DFT results

| Compound | Space group | Case | Method | Remark | Electron effective mass [mₑ] |
|---|---|---|---|---|---|
| Al₄P₃As | P4̄m2 | under biaxial strain of +1.5% in the (001) plane | mBJ | doubtful | 0.39 |
| clinopyroxene magnesium metagermanate | - | at a pressure of 1.5 GPa | PBE | - | 0.35 |